Calculated properties

compound & space group & case & method & remark & result \\
\hline
GeSb2Se2Te2 & R3m & - & rev-vdW-DF2 & - & lattice constant a 4.146 Å; unit-cell edge length c 40.17 Å; ρ$_{calc}$ 6.075 g/cm³; mean nearest-neighbor separation 2.883 Å; average interlayer spacing 13.39 Å \\
monoclinic ordered Hf$_{0.5}$Zr$_{0.5}$S$_2$ & C2/m & atomically thin sheet, 2 layers & LDA & - & computed band gap 0.94 eV \\
diamond-cubic Ge & - & (001)-oriented surface, 15.6 Å film, hydrogen-capped & PBE+D3(BJ) & doubtful: it includes the strain energy of another functional's geometry & surface formation energy with respect to the bulk and H$_2$ molecules 0.789 J m-2 \\
NiBr2 & R-3m & sheet, 3 layers & rVV10 & - & energy of cleavage 0.31 J m-2 \\